First-principles data

gas-phase dissociative electron attachment e⁻ + Ta(NtBu)(NMe2)2 → Ta(NtBu)(NMe2)⁻ + NMe2 by B2GP-PLYP-D3(BJ)//ωB97X-D3(BJ) (remark: not checked against measurements) → thermochemical threshold energy at 0 K 3.48 eV
gaseous IrI3, name: iridium triiodide by ωB97M-V without VV10//ωB97X-D3(BJ) (remark: not checked against measurements; a ground state's spin is unsure) → mean static electronic polarizability 22.5 Å³